Calculated properties

formula; symmetry; method; calculated E_g [eV]
AgNO3; R-3c, No. 167; HSE; 3.1
CuKCs2F6 double perovskite; -; SCAN; 2.3